Computed values

Task: estimate the B3LYP-D4/C-PCM result for the third intermediate in the aqueous cleavage of the Si-N bond of SiF3-NHSiH3 (a cluster model of silicon nitride) by acid hydrolysis with H3O⁺ (2 further explicit waters, etchant at 1 mol/L, associative path; at this point: adduct).
Answer: d(Si–N) for the bond to the leaving group 1.904 angstrom

Task: estimate the B3LYP-D4/C-PCM result for the fourth transition state in the aqueous cleavage of the Si-N bond of SiF3-NHSiH3 (a cluster model of silicon nitride) by OH⁻ (6 further explicit waters, etchant at 1 mol/L, associative path; at this point: Si-N breaks).
Answer: d(Si–N) for the bond to the leaving group 2.926 angstrom and abs(ν_imag) 62 1/cm

Q: What does B3LYP-D4/C-PCM give for the second intermediate in the aqueous cleavage of the Si-N bond of Si(NH2)F2-NHSiH3 (a cluster model of silicon nitride) by F⁻ with NH4⁺ (3 further explicit waters, etchant at 1 mol/L, its parts already together, associative path; at this point: adduct)?
A: The d(Si–N) for the bond to the leaving group is 1.707 angstrom.

Q: What does B3LYP-D4/C-PCM give for INT3 of Si-N bond cleavage in the SiF3-NHSi(CH3)3 cluster model of SiCN by H3PO4 in aqueous solution (3 further explicit waters, etchant at 1 mol/L, associative path; at this point: adduct)?
A: The d(Si–N) for the bond to the leaving group is 1.913 angstrom.

Q: What does B3LYP-D4/C-PCM give for the second transition state in the aqueous cleavage of the Si-N bond of SiF2-NH in the ring SiF2NH(SiH2NH) (a cluster model of silicon nitride) by H3PO4 (3 further explicit waters, etchant at 1 mol/L, associative path; at this point: 2 H transfers)?
A: The d(Si–N) for the bond to the leaving group is 1.806 angstrom and the abs(ν_imag) is 871 1/cm.

Q: What does B3LYP-D4/C-PCM give for the second transition state in the aqueous cleavage of the Si-N bond of Si(OSiH3)3-NHSiH3 (a cluster model of silicon oxynitride) by water (helped by NH3) (3 further explicit waters, etchant at 1 mol/L, associative path; at this point: H transfer)?
A: The d(Si–N) for the bond to the leaving group is 1.724 angstrom and the abs(ν_imag) is 431 1/cm.

Q: What does B3LYP-D4/C-PCM give for SiF3-N(CH3)SiH3 + H2O in water, first intermediate of Si-N bond hydrolysis (cluster model of SiCN) (3 further explicit waters, in pure water, associative path; at this point: adduct)?
A: The d(Si–N) for the bond to the leaving group is 1.720 angstrom, the length of the new Si-O bond is 1.737 angstrom and the angle subtended at the central atom by the added group and the leaving group is 124 degrees.

Task: estimate the B3LYP-D4/C-PCM result for the intermediate in the aqueous cleavage of the Si-N bond of Si(CH3)2(NH2)-NHSiH3 (a cluster model of SiCN) by F⁻ with NH4⁺ (3 further explicit waters, etchant at 1 mol/L, its parts already together, associative path; at this point: adduct).
Answer: d(Si–N) for the bond to the leaving group 2.227 angstrom, length of the new Si-F bond 1.747 angstrom and angle subtended at the central atom by the added group and the leaving group 176 degrees

Task: estimate the B3LYP-D4/C-PCM result for TS-1 of the aqueous Si–N bond cleavage of Si(OH)3–NHSi(OH)3 (cluster representing Si3N4) by OH⁻ with N(CH3)4⁺ (3 further explicit waters, etchant at 1 mol/L, its parts already together, associative path; at this point: Si-O forms and H transfer).
Answer: d(Si–N) for the bond to the leaving group 1.741 angstrom, abs(ν_imag) 535 1/cm, d(Si–O) of the forming bond 1.937 angstrom and angle θ between the incipient bond and the bond to the leaving group (LG) 89 degrees

Q: What does ωB97X-D3(BJ) give for the transition state of the gas-phase ligand exchange Si(CH3)3(N(CH3)2) + GeH4 → SiH(CH3)3 + GeH3N(CH3)2 (singlet path)?
A: The bond-breaking Si···N distance is 1.98 angstrom, the MBO(Si–N) for the breaking bond is 0.63, the bond-breaking Ge···H distance is 1.97 angstrom, the MBO(Ge–H) for the breaking bond is 0.29, the bond-forming Si···H distance is 1.68 angstrom and the forming-bond Si-H Mayer BO is 0.59.

Task: estimate the B3LYP-D4/C-PCM result for the second transition structure in the reaction where HF cleaves the Si–N bond of Si(OH)3–NH2 (a molecular model of silicon nitride) in water (6 further explicit waters, etchant at 1 mol/L, associative path; at this point: Si-N breaks and H transfer).
Answer: d(Si–N) for the bond to the leaving group 2.530 angstrom and abs(ν_imag) 44 1/cm

Task: estimate the B3LYP-D4/C-PCM result for the aqueous first transition state for Si-N bond cleavage of SiF3-NHSiF3, a Si3N4 cluster, by HF plus H3O⁺ (3 further explicit waters, etchant at 1 mol/L, its parts already together, associative path; at this point: Si-F forms and H transfer).
Answer: d(Si–N) for the bond to the leaving group 1.691 angstrom, abs(ν_imag) 80 1/cm, d(Si–F) of the forming bond 2.568 angstrom and angle θ between the incipient bond and the bond to the leaving group (LG) 78 degrees

Q: What does B3LYP-D4/C-PCM give for the third transition state in the aqueous cleavage of the Si-N bond of Si(NHSiH3)F2-NHSiH3 (a cluster model of silicon nitride) by OH⁻ with N(CH3)4⁺ (3 further explicit waters, etchant at 1 mol/L, its parts already together, associative path; at this point: Si-N breaks and H transfer)?
A: The d(Si–N) for the bond to the leaving group is 2.072 angstrom and the abs(ν_imag) is 334 1/cm.

Q: What does B3LYP-D4/C-PCM give for TS4 of Si-N bond breaking in Si(NH2)2(OH)-NHSiH3 (SiN_x cluster model) by H3PO4 in water (3 further explicit waters, etchant at 1 mol/L, associative path; at this point: 3 H transfers)?
A: The d(Si–N) for the bond to the leaving group is 1.814 angstrom and the abs(ν_imag) is 651 1/cm.

Task: estimate the B3LYP-D4/C-PCM result for the third transition state in the aqueous cleavage of the Si-N bond of Si(NH2)2(OH)-NHSiH3 (a cluster model of silicon nitride) by H3PO4 (6 further explicit waters, etchant at 1 mol/L, associative path; at this point: Si-O forms).
Answer: d(Si–N) for the bond to the leaving group 1.746 angstrom, abs(ν_imag) 106 1/cm, d(Si–O) of the forming bond 2.748 angstrom and angle θ between the incipient bond and the bond to the leaving group (LG) 75 degrees

Task: estimate the B3LYP-D4/C-PCM result for the first transition state in the aqueous cleavage of the Si-N bond of SiF2-NH in the ring SiF2NH(SiH2NH)3 (a cluster model of silicon nitride) by HF with H3O⁺ (3 further explicit waters, etchant at 1 mol/L, its parts already together, associative path; at this point: Si-F forms and 2 H transfers).
Answer: d(Si–N) for the bond to the leaving group 1.697 angstrom, abs(ν_imag) 131 1/cm, d(Si–F) of the forming bond 2.421 angstrom and angle θ between the incipient bond and the bond to the leaving group (LG) 80 degrees